Compound & Space group & Case & Method & Remark & γ$_{surf}$ [J/m^2] \\
\hline
In$_{4}$NP$_{3}$(11-20) slab & P3m1, #156 & 8.0 Å film & DFT-PBEsol & - & 0.47 \\
B3 LiCl(110) slab & - & 7.7 Å film & DFT-r2SCAN & - & 0.27 \\
K2PdF3Br & Amm2 & (010) surface, 9.9 Å film & GAM & doubtful: it includes the strain energy of another functional's geometry & 0.34 \\
La$_{9}$Ga$_{4}$(110) slab & I4/m, #87 & 8.6 Å film & DFT-r2SCAN & - & 0.95 \\